Simulation summary

According to r2SCAN+rVV10, Ga4SnSb2Se in I-42m has a rigidity modulus of 31 GPa and an elastic modulus (E) of 79 GPa. According to r²SCAN, CaTcO3 in Pnma has a rigidity modulus of 91 GPa and an elastic modulus (E) of 236 GPa. According to r²SCAN, rhombohedral Mn3FeS6 in R-3 has a rigidity modulus of 37 GPa and an elastic modulus (E) of 90 GPa. At the r²SCAN level, hexagonal BaZnBe2O4 in P-62c shows a rigidity modulus of 70 GPa and an elastic modulus (E) of 179 GPa. At the r²SCAN level, trigonal Sc3PtCu2 in P-3m1 shows a rigidity modulus of 44 GPa and an elastic modulus (E) of 117 GPa. At the PBEsol level, TaRhP in Pnma shows a rigidity modulus of 88 GPa and an elastic modulus (E) of 237 GPa. According to r²SCAN, orthorhombic Ni4InSb in Cmcm has a rigidity modulus of 69 GPa and an elastic modulus (E) of 181 GPa. At the r²SCAN level, monoclinic Al5Sb3Te3 in Cm shows a rigidity modulus of 25 GPa and an elastic modulus (E) of 62 GPa. At the r²SCAN level, cubic NaCa4B3N6 in Im-3m shows a rigidity modulus of 51 GPa and an elastic modulus (E) of 130 GPa. According to r²SCAN, Dy2NiRuO6 in P21/c has a rigidity modulus of 79 GPa and an elastic modulus (E) of 208 GPa. According to r²SCAN, orthorhombic KBaPO4 in Pnma has a rigidity modulus of 31 GPa and an elastic modulus (E) of 80 GPa. According to r²SCAN, rock-salt ZrC in Fm-3m has a rigidity modulus of 172 GPa and an elastic modulus (E) of 413 GPa. Measurements on it find a shear modulus of 172 GPa (single crystal, 298 K) and a Young's modulus of 410 GPa (cubic).